MoCl5 adsorbed on a full inhibitor layer of ethanol (bound by EtOH + OH* → C2H5O* + H2O; 5.6 per nm²), less one molecule per cell, on Cu$_2$O(100) model of the Cu native oxide, with 5.6 bridging OH sites per nm² (1.43 nm² cell, gas at 10 Pa) was studied in transition-state theory on optB88-vdW//r²SCAN+rVV10 (remark: not checked against measurements; with estimated vibrations), where its log10 of the equilibrium fractional coverage by the intact molecule, ignoring reactions (400 °C) equals -3.1. Within LC-ωPBE-D3(BJ)/SMD//B3LYP-D4, Si–O bond breaking in Si(OH)$_3$-OAl(OH)$_2$(H$_2$O) (a cluster representing aluminum silicate) via H$_3$O⁺-assisted hydrolysis in water (3 further explicit waters, etchant at 1 mol/L, associative path) (remark: this method missed its lab check; the metal has fewer neighbors than in many solids, so may react far more easily than its film; the metal may hold too few waters; forms with a further bridge, which can be much lower, were left out) is found to have a Gibbs energy barrier at 25 °C (largest rise from the reactants or any minimum reached first) of 74.3 kJ/mol and a log10 of the Eyring rate per bond in s⁻¹ (25 °C, 1 mol/L of etchant) of -0.2.